## non-resonant production of the fragment ion pair Si⁺ + SiH₃⁻ by electron impact on gaseous Si(SiH₃)
r2SCAN-D4//ωB97X-D3(BJ) results
remark: not checked against measurements
thermochemical reaction threshold ΔE(0 K): 9.43 eV

## amorphous In-Zn oxide (In:Zn = 2:1), metal with a share of the trapped electrons at an O vacancy holding one H (charge -1; with two electrons trapped on metals)
HSE06 on r2SCAN geometries results
remark: such values missed their lab check, which had only other elements; a learned potential made the glass; most sites may ionize in a larger cell; some sites aren't minima in HSE06; most sites include a lasting rearrangement of the glass; most sites are probably less stable than at charge +1
mean magnitude of the ¹¹⁵In quadrupolar coupling constant C_Q over 4 sites where that atom is In: 274 MHz
lower end of the range of ¹¹⁵In C_Q magnitudes at 4 indium sites: 188 MHz
¹¹⁵In quadrupole coupling e²qQ/h (C_Q), largest magnitude among 4 sites occupied by In: 376 MHz
standard deviation (1σ) of the magnitude of the ¹¹⁵In quadrupolar coupling constant C_Q over 4 In sites: 98 MHz

## elementary step Al(C₂H₅)₃Br* + TaBr₄* → Al(C₂H₅)₂Br* + Ta(C₂H₅)Br₄* on Al-terminated Al₃Ta(110)
optB88-vdW//rev-vdW-DF2 results
remark: the same calculation in rev-vdW-DF2 missed its lab check; the barrier may be too low, as DFT didn't follow the whole path
E_act vs. separately adsorbed reactants: 1.86 eV

## rutile TiO2 with 1 Zr for Ti in 8 formula units, (101) film clamped to the lattice of MoO2, space group P1, the ideal rutile cell's axes
LDA results
remark: not checked against measurements; for one orientation of the dopants; the cell is polar, so this may be a frozen ferroelectric's response; undoped rutile TiO2 comes out much too soft; includes local shifts around the defects
polarization estimated from nominal ionic charges: 6.8 μC cm⁻²

## hafnium(III) nitride (HfN) in Fm-3m, sodium hopping between interstitial positions
r2SCAN results
QTAIM (Bader) net atomic charge of Na at the saddle point: 0.73 e
local magnetic moment on Na in the transition state: 0.0 μ_B
defect relaxation volume in the saddle-point configuration: 19.3 Å^3
closest Na-N contact in the saddle-point configuration: 1.94 angstrom
closest Na-Hf contact in the saddle-point configuration: 2.16 angstrom

## P-3m1 Pt2Al3(01-12) with one adsorbed F atom per cell, cell cross-section parallel to the surface: 151 Å²
LAK + Boltzmann transport results
remark: the same calculation in r2SCAN missed its lab check on pure metals
non-specularity 1 − p of electron scattering (0 if specular): 0.552
surface-scattering contribution to the resistivity–thickness product per surface, thick-film limit, averaged over current directions: 16.10 μΩ cm nm
(ρ − ρ_bulk)·d per surface of a thick film, current parallel to [2-1-10]: 3.93 μΩ cm nm
(ρ − ρ_bulk)·d per surface of a thick film, current parallel to [01-1-1]: 28.36 μΩ cm nm
diffuse surface scattering cross section per defect: 4.3 Å²
ρt (defective) − ρt (clean), scaled to an areal defect density of 1 nm⁻²: 1.24 μΩ cm nm

## non-crystalline Al₂O₃ layer over a non-crystalline InGaZn₄O₇ underlayer, In atom (bonded to 6 O at 2.15 to 2.49 Å; 3.1 Å from the defect's centre; 0.7 Å into the amorphous InGaZn4O7 from the interface) at an O vacancy with added 2 F (charge 0; 0.9 Å into the amorphous Al2O3 from the interface) in a stack
r2SCAN ΔSCF on HSE06 geometries results
remark: atoms' shifts narrowly missed their lab check; one small model of the interface
In 3d CLS vs. mean BE inside defect-free a-InGaZn₄O₇: 0.65 eV

## wurtzite Al0.67Sc0.33N with Mg on 8.33% of the cation sites and Hf on 8.33% of the cation sites, stress-free, one quasi-random Al24Sc16Hf4Mg4N48 cell
r2SCAN+rVV10 results
ε11^S (static, ⊥ c): 9.80
static dielectric constant parallel to c at constant strain, ε∥^S: 15.83